Calculated properties

harmonic transition-state theory on optB88-vdW//rev-vdW-DF2 run on reaction MoCp2Cl2* + Zn* → MoCp2Cl* + ZnCl* on Mo(110) (remark: the same calculation in rev-vdW-DF2 missed its lab check on barriers; an adsorbate's ring lies on the surface, and has nearly left its metal; the barrier may be far too high, as the path may not begin at the reactant's lowest pose; DFT didn't follow the whole path) finished: log10 of the backward rate constant in site⁻¹ s⁻¹ at 300 °C and unit coverages = -23.7
RPBE ΔSCF on r2SCAN+rVV10 geometries run on bare Ir(111), C atom (bonded to H and 2 C, and to Ir of the surface; one of 4 alike) of intact adsorbed CoCp2, coverage 0.98 per nm² (remark: its lab check passed, but had no case like this; partly dissociated, with a bond stretched by over 18%; may be in another magnetic state) finished: C 1s BE (vs. E_F, one-point calibration to experiment) = 283.71 eV
RPBE run on diffusion of the pair of substitutional P and a vacancy on Si sites along the coincidence interface of tetragonal MoSi2(110) with Ti-terminated TiN(111), matched at 4:9 surface cells, rotated by 0.1°, TiN strained by 0.9% and 0.6% (remark: the same calculation in r2SCAN missed its lab check; an idealized interface) finished: migration energy along [1̄11] = 1.95 eV, in-plane diffusion barrier ⊥ [1̄11] = 1.95 eV, lowest activation energy for migration along the boundary minus that in the bulk = 1.18 eV, migration barrier in the easiest direction minus the bulk's, plus the segregation energy = -0.17 eV
HISS run on beta-Si₃N₄ [#176], N vacancy next to C on the Si site, on the N site with 3 Si neighbours at a mean 1.74 Å, net spin 1 μB at charge 0 and 0 μB at charge -1, in a metastable form at charge 0 (remark: such values missed their lab check) finished: vertical PL energy, conduction band electron captured by the defect at q = 0 = 1.36 eV, vertical photoionization energy for electron emission from charge state -1 = 3.65 eV, vertical PL energy, valence band hole captured by the defect at q = -1 = 2.97 eV, vertical optical transition energy for hole ionization at q = 0 = 5.27 eV
ωB97X-D3(BJ) run on transition state for protolytic elimination of CH₄ from In(CH₃)₃ + (CH₃)₃CNH₂ to form In((CH₃)₃CNH)(CH₃)₂ in the gas phase, singlet path finished: d(H–C) of the forming bond = 1.43 Å, forming-bond H-C Mayer BO = 0.51
RPBE//r2SCAN+rVV10 run on β-ZrF4(100) with one added ZrF4 unit, ligand transfer F* + AlCl(CH3)2 → Cl* + AlF(CH3)2, which hands Cl to the added Zr atom (originally bonded to 6 F; already with 2 Cl in place of as many F), 1.54 nm² cell (remark: not checked against measurements) finished: E_ads before reaction (negative = bound) = -0.42 eV, energy of the separated products relative to the separated reactants = 0.19 eV, reaction energy before product desorption, relative to the separated reactants = -0.08 eV, energy of the desorbed gaseous product relative to its adsorbed state = 0.27 eV, ΔE (separated reactants → separated products, most stable surface structure found) = 0.10 eV
DFT-HSE06 run on monoclinic HfO2 [P21/c], N on O's site next to Nb on Hf's site, charge -1, spin 1/2, on the O site with 4 Hf at a mean 2.20 Å, about C1 symmetry, nucleus: O with 2 Hf at 2.03 to 2.12 Å and 1 Nb at 2.10 Å, 2.1 Å from the atom with the most spin finished: principal component of A(¹⁷O) with the smallest absolute value = -2.13 MHz, oxygen-17 hyperfine interaction tensor eigenvalue with the middle absolute value = 6.57 MHz, largest-magnitude principal value of the ¹⁷O hyperfine tensor = 6.83 MHz, core-polarization contribution to the ¹⁷O isotropic hyperfine coupling constant = 0.90 MHz
r2SCAN+rVV10 run on α-cristobalite SiO₂(101) terminated by 4.9 non-geminal single silanol groups per nm², reaction O-Sb(NMe2)2* + H → O-Sb(NMe2)(NMeCH2)* + H2 (hydrogen abstraction by a radical; following O-H* + Sb(NMe2)3 → O-Sb(NMe2)2* + HNMe2; the grafted Sb is bonded to one O of the surface), 1.63 nm² cell (remark: not checked against measurements) finished: E_ads before reaction (negative = bound) = -0.09 eV, reaction energy with both reactants and products at infinite separation = -0.67 eV, reaction energy ΔE, separated reactants → adsorbed products (before desorption) = -0.72 eV, energy needed to release the adsorbed product into the gas phase = 0.05 eV
PBEsol ΔSCF on r2SCAN+rVV10 geometries run on bare Cu₂O(111) surface, C atom (in C4H10Ga; bonded to 2 H, C and Ga; one of 2 alike) of reacted GaEt3 (split into C4H10Ga (on O) and C2H5CuO (with CuO from the slab, with no bond to the surface)), coverage 0.81 per nm² (remark: its lab check passed, but had no case like this; another termination may be more stable; the surface is metastable, as it has a lower form; includes a rearrangement of the slab; other products may be lower) finished: C 1s BE (vs. E_vac of the adsorbate-free surface, one-point calibration to experiment) = 288.90 eV
HSE06-D3(BJ)//r2SCAN+rVV10 run on clean InP(001)-2×4 with mixed dimers, reaction SbH3(g) → SbH2* + H* (dissociative adsorption; SbH2 goes to the In atom and H to the P atom) at the two atoms of one dimer (bare In and bare P), 2.77 nm² cell (remark: its k-points omit Γ, so the gap may be too wide) finished: calculated band gap of the thin slab before the reaction step (surface states included) = 1.69 eV, slab HOMO energy vs. vacuum before reaction = -4.76 eV, E_LUMO − E_vac of the slab before reaction = -3.08 eV, calculated band gap E_g of the thin slab with surface states at the transition-state geometry = 1.36 eV, calculated final-state thin-slab band gap (products adsorbed, surface states included) = 1.67 eV
r2SCAN+rVV10 run on clean (0001) surface of ruthenium, band of the rock of CH3 bonded to N (mixed with the antisymmetric N-C stretch of CH3 bonded to N; the 3rd highest in wavenumber of 3 such; 2 modes per cell) at the reacting site before the step NMe2* → MeN=CH2* + H* (earlier: NMe2 is adsorbed alone), 1.0 nm² cell (remark: such values missed their lab check in r2SCAN+rVV10) finished: mean harmonic wavenumber weighted by IR intensity = 1051 cm^-1, harmonic wavenumber with deuterium substituted for hydrogen = 815 cm^-1
r2SCAN+rVV10 run on clean NiSi(010) slab (Miller indices referred to the Pnma cell with b shortest), surface Si atom (bonded to 4 Ni and Si, and to N of the adsorbate; 0.2 Å above the adsorbate-free surface's top heavy atom) beside intact adsorbed Ta(NMe2)5, coverage 0.44 per nm² (remark: the thin slab distorts; the surface is metastable, as it has a lower form; at best metastable, as a reacted form is lower) finished: distance from Si to its nearest bonded Ni neighbour = 2.28 Å, largest bonded Si–Ni distance = 2.48 Å, bonded Si–Si distance = 2.53 Å, Si–N bond length to the adsorbate = 1.98 Å
HSE06 on r2SCAN geometries run on amorphous In-Ga-Zn oxide (In:Ga:Zn = 2:3:1), Ga atom (bonded to 4 O; 2.77 Å from the defect) at interstitial H (charge -1; as H on metal; nearest metals Ga at 1.7 Å, In at 1.9 Å, Ga at 2.8 Å, Ga at 3.0 Å and Ga at 3.0 Å) (remark: such values missed their lab check; a learned potential made the glass; usually not the lowest form at this charge) finished: C_Q(⁷¹Ga) = -12.1 MHz
LC-ωPBE-D3(BJ)/SMD//B3LYP-D4 run on breaking of the Ti-O bond in a cluster model of TiO₂, TiF₃-OTi(OH)₃, on reaction with HF₂⁻ in the aqueous phase, 3 further explicit waters, etchant at 1 mol/L, a path on which the metal first binds the new group (remark: this method missed its lab check; the metal has fewer neighbors than in many solids, so may react far more easily than its film; the metal may hold too few waters; ωB97M-V's barriers on metals are below measured ones; forms with a further bridge, which can be much lower, were left out) finished: overall free-energy barrier ΔG‡ (25 °C, largest climb from the reactants or any earlier minimum) = 59.0 kJ mol⁻¹, log10(k_Eyring/s⁻¹) per bond at 25 °C with 1 mol/L etchant = 2.5
r2SCAN+rVV10 run on ferroelectric o-phase (Pca21) ZrO₂ (111) layer between two grounded Ru (0001) contacts, 6 cation planes thick, hcp Ru strained to fit the film, abrupt single-domain model, polarization counted from cubic fluorite, with 1/2 O removed and 1/2 N added for each outermost cation at its top interface, polarized toward the top interface (remark: the same calculation in HSE06 missed its lab check) finished: Φ_n (P pointing away from the interface) = 1.58 eV, Schottky barrier for electrons Φ_Bn (P toward the contact) = 1.44 eV, hole Schottky barrier height with polarization pointing away from the interface = 2.80 eV, hole barrier height for polarization directed toward the interface = 2.94 eV
r2SCAN on r2SCAN+rVV10 geometries run on pristine monoclinic ZrO₂(1̄11), intact adsorbed trisilylamine, coverage 0.75 per nm² (remark: at best metastable, as a reacted form is lower) finished: vacuum-level shift upon adsorption (vs. the adsorbate-free surface) = 0.23 eV
DFT-HSE06 run on zircon-type HfSiO₄, Y on the Hf site next to Al on the Si site, charge -1, spin 1/2, about Cs symmetry, nucleus: Hf with 8 O at 2.11 to 2.27 Å, 4.27 Å from the atom with the most spin (remark: the isotropic part lacks core polarization) finished: isotropic hyperfine coupling constant of ¹⁷⁷Hf = -1.12 MHz, axial part (A∥ − A_iso)/2 of the ¹⁷⁷Hf hyperfine tensor = 0.12 MHz
RPBE on r2SCAN geometries run on Mo₃Si [#223], Li interstitial (remark: not checked against measurements) finished: Li defect formation energy (reference: elemental bulk Li) = 5.02 eV
rev-vdW-DF2 run on bare Si(100), with buckled dimers (p(2×2)), band of the Hf-Cl stretch of Cl bonded to Hf (mixed with the motion of the slab's own bonds; the lower in wavenumber of 2 such; 2 modes per cell) at the reacting site after the step HfCl4 → HfCl3* + Cl*, 1.2 nm² cell (remark: the product may have lower forms) finished: mean bond distance of the stretching bonds = 2.370 Å
DFT-r2SCAN run on NiAl [#221], Cl on one Ni site paired with O displaced from the center of a second, vacant Ni site, CsCl type structure, 108-site supercell, 5.19 Å apart, on lattice sites 4.05 Å apart, sharing no host neighbours, O beside 4 Al and 1 Ni (remark: not checked against measurements; may include binding to the vacancy beside O; the interaction reaches far, so further shells and periodic images may matter) finished: binding energy (positive for attraction) = 0.036 eV
rev-vdW-DF2 run on CH adsorbate on Rh(100) finished: nearest surface Rh distance from adsorbate C = 2.09 Å, r(C–H) within the adsorbate = 1.11 Å
DFT-PBEsol run on polar Pca2₁ Hf₀.₅Zr₀.₅O₂ with cation-site fractions of 3.12% Ba and 6.25% Ta, stress-free, one quasi-random Zr15Hf14Ta2BaO64 cell, uniform polarization reversal with oxygen crossing the cation planes, through Pbcm (remark: the same calculation in r2SCAN+rVV10 missed its lab check; real films switch at far lower fields) finished: intrinsic coercive field from the maximum slope of the switching path, forward = 16.2 MV/cm, backward intrinsic coercive field (maximum-slope estimate from the switching path) = 16.6 MV/cm
DFT-r2SCAN run on InAlP₂ (P-4m2) with a substitutional Mg concentration of 3.4×10²⁰/cm³ (3.12% of Al lattice sites), ordered alloy, periodic array of neutral dopants, at the undoped r2SCAN lattice, no spin-orbit coupling (remark: not checked against measurements) finished: E_C at 0.21 of ΓZ minus E_CBM (undoped host) = 0.133 eV, change upon doping in the energy offset from the CBM of the conduction valley at fractional position 0.21 on the path from Γ to Z = -0.001 eV, R-valley energy referenced to the CBM in the undoped host = 0.264 eV, variation with doping of E_c,R − E_CBM = -0.009 eV
r2SCAN+rVV10 run on bare InAs(110), etch step (*As)2(*AsCl)InCl → the surface without it + InCl(g) (InCl leaving; once the site has reacted with 1 Cl2), 1.57 nm² cell (remark: not checked against measurements; it's only for a move to another site; other bonds change too) finished: energy change of the surface reaction up to the adsorbed products, without desorption = 1.49 eV
HSE06-D3(BJ)//r2SCAN+rVV10 run on clean GaN(0001)-(2×2) with Ga adatoms, reaction AsH3(g) → AsH2* + H* (dissociative adsorption; AsH2 goes to the Ga rest atom and H to the Ga adatom) at an adatom and the nearest rest atom (bare Ga and bare Ga), 1.05 nm² cell (remark: r2SCAN+rVV10 missed its lab check on barriers) finished: activation energy from the adsorbed state = 0.60 eV, apparent activation energy (TS relative to the separated reactants) = -0.69 eV, reverse activation barrier E_a(rev) = 1.34 eV
r2SCAN molecular dynamics run on clean W(110) + 7.1 Cl/nm², recoil ejection of WCl from the surface, kick along the outward normal to the group WCl as a whole with ligands that it shared with its neighbours, which has 10 W-W, 1 W-Cl and 2 Cl-W bonds to the surface and whose W lies 1.93 Å below the highest atom, 0.85 nm² cell at 0 K, one trajectory after a recoil of 12.68 eV finished: m(WCl) within the atomic spheres at t = 16.15 fs = 0.00 μ_B, m(WCl) within the atomic spheres at t = 33.79 fs = 0.00 μ_B, m(WCl) within the atomic spheres at t = 53.72 fs = 1.95 μ_B, m(WCl) within the atomic spheres at t = 76.16 fs = 2.45 μ_B, m(WCl) within the atomic spheres at t = 101.92 fs = 3.26 μ_B, m(WCl) within the atomic spheres at t = 136.14 fs = 3.63 μ_B
DFT-r2SCAN run on anatase (TiO₂), N on the O site, net spin 2 μB at charge +3 and 1 μB at charge +2, in a metastable form at charge +2 (remark: one charge is never the lowest (negative U); the host also self-traps holes; such energies were too low in their lab check) finished: vertical PL energy, valence band hole captured by the defect at q = +2 = 0.21 eV
r2SCAN+rVV10 run on antipolar orthorhombic (Pbca) HfO2 with N on 3.12% of the anion sites and F on 3.12% of the anion sites, stress-free, Hf32O60N2F2 cell (remark: not checked against measurements) finished: energy relative to the polar orthorhombic Pca2_1 phase = -18.0 meV per formula unit
DFT-PBEsol run on isolated Sb adatom on Al(100) (remark: the same calculation in r2SCAN+rVV10 missed its lab check on barriers) finished: adatom migration barrier for hopping in the most favorable direction = 0.684 eV
RPBE + transition-state theory with a kT/h prefactor run on missing O atom near the interface of a GeO₂ film on Ge(001), 1.9 Å into the amorphous GeO2 from interface 1, total charge 0, reaction: Ge-Ge + HF → Ge-F + H-Ge (remark: one path at one site in one model; an end point may not be fully relaxed; not checked against measurements) finished: log10 of the zero-point-energy-corrected forward reaction frequency in Hz (s⁻¹) at 125 °C = -4.9, log10 of the zero-point-energy-corrected forward reaction frequency in Hz (s⁻¹) at 400 °C = 2.6
HSE06-D3(BJ)//r2SCAN+rVV10 run on SrF₂(111) slab, reaction Sr* + NH3(g) → Sr(NH3)* at a top Sr atom (originally bonded to 7 F), 1.29 nm² cell (remark: not checked against measurements) finished: reaction energy of ligand uptake = -0.56 eV
ωB97M-V//ωB97X-D3(BJ) run on gas-phase dissociation Co(C2Me2)(CO)2(NO)⁺ → Co(C2Me2)(CO)2⁺ + NO, C2Me2: 2-butyne (remark: not checked against measurements; far from the other functionals; spin-contaminated) finished: dissociation energy at 0 K = 0.77 eV